Computed values

When PdPt3S8 in #164 is calculated with HSE06+D3(BJ) (remark: doubtful: it includes the strain energy of another functional's geometry), the ΔE_mix vs. P-3m1 PdS2 and P-3m1 PtS2 is 2.772 meV/atom.

When Pd3PtS8 in #164 is calculated with r2SCAN+rVV10 (remark: doubtful: it includes the strain energy of another functional's geometry), the ΔE_mix vs. P-3m1 PdS2 and P-3m1 PtS2 is 1.724 meV/atom.

When PdPtS4 in #10 is calculated with SevenNet-0 (machine-learned potential) (remark: doubtful: it includes the strain energy of another functional's geometry), the ΔE_mix vs. P-3m1 PdS2 and P-3m1 PtS2 is -3.615 meV/atom.